Computed values

Calculations on ordered PtTe$_{1.5}$Se$_{0.5}$ (space group Pmc2$_{1}$) with PET-OMAD-S (machine-learned potential) yield a formation energy of -0.34 eV/atom.

With MACE-MPA-0 (machine-learned potential), we obtain for Mo$_{2}$WPt$_{6}$Cu$_{2}$Ni (space group Amm2) a formation energy of -0.25 eV/atom.

Calculations on a neutral missing Sr atom (5-fold site) in Sr$_{2}$CdAs$_{2}$ (space group Cmc2$_{1}$) (supercell size: 30 atoms, reference: pure elements) with PET-OMat-S+D3(BJ) (machine-learned potential) yield a formation energy of 4.48 eV.

With vdW-DF-C09, we obtain for neutral N in an interstitial position in Ag$_{2}$Cu (space group P4/mmm) (cell size N$_{atoms}$ = 24) a density of states within about 0.4 eV of the Fermi level of 0.305 states/eV per atom.

Calculations on the (010) surface of VHf2NbC4 (space group C2/m) (6.3 Å film) with GAM (remark: doubtful: it includes the strain energy of another functional's geometry) yield a surface energy of 2.85 J/m2.

With HSE03, we obtain for the rutile vanadium dioxide(101) surface (4.8 Å thick film) (remark: doubtful: it includes the strain energy of another functional's geometry) a surface energy of 0.87 J/m2.

Calculations on Mn substituting for Nb in NbPd2Al3 (space group P4/mmm) (1 in 4) with LDA (remark: doubtful: it includes the strain energy of another functional's geometry) yield a substitution energy of 0.92 eV.

Calculations on In6AlN7 (space group R3m) with PBEsol yield a shear modulus (Hill average) of 55.83 GPa, a Young's modulus (Hill average) of 148.1 GPa, an elastic constant C11 of 231.0 GPa, an elastic constant C12 of 101.4 GPa and an elastic constant C13 of 86.18 GPa.

Calculations on a neutral missing Zn atom (next to 4 Se) in ordered Mg$_{0.25}$Zn$_{0.75}$S$_{0.25}$Se$_{0.75}$ (space group P3m1) (supercell size: 32 atoms, reference: pure elements) with r²SCAN+SOC (remark: doubtful: it includes the strain energy of another functional's geometry) yield a formation energy of 3.82 eV.

With r²SCAN+D3(BJ), we obtain for Sn-site Sb (next to 6 Se) in TaSn$_{2}$SSe$_{5}$ (space group P3m1) (1 in every 8 substituted) a lattice constant a of 3.692 Å, a lattice constant c of 18.56 Å, a mean distance from the doped site to its 6 nearest neighbours of 2.725 Å and a change in volume per atom of 0.368 %.

With AM05, we obtain for the (110) surface of TiTaW2 (space group F-43m) (11.2 Å film) (remark: doubtful: it includes the strain energy of another functional's geometry) a surface energy of 2.97 J/m2.

Calculations on Be-site Fe in beryllium oxide (space group P4$_{2}$/mnm) (1 in every 16 substituted) with SOGGA11 yield a substitution energy of 5.42 eV.

Calculations on USiSe (space group I4/mmm) with LDA yield a density of states within about 0.4 eV of the Fermi level of 1.786 states/eV per atom, a spin polarisation near the Fermi level of 48.87 % and a largest spin moment on one atom of 1.387 μB.

Calculations on the Pd$_{2}$NiTe$_{2}$(010) surface (space group Ibam) (11.3 Å thick film) with HISS yield a density of states within about 0.2 eV of the Fermi level of 0.382 states/eV per atom.

Calculations on a freestanding sheet of BiSbSe$_{3}$ (space group Pmn2$_{1}$) (3-layer) with SG4 yield a mean electron effective mass of 0.23 m_e.

Calculations on ordered Hg$_{0.5}$Zn$_{0.5}$Se$_{0.25}$Te$_{0.75}$ (space group P3m1) with PBEsol yield a bulk modulus of 47 GPa.